We ran r²SCAN on La<sub>2</sub>FePt<sub>3</sub>Si<sub>4</sub> (space group P-4m2, tetragonal) and found that its absolute value of the spin moment μ<sub>S</sub> at the Fe site (SOC included) is 2.67 μB.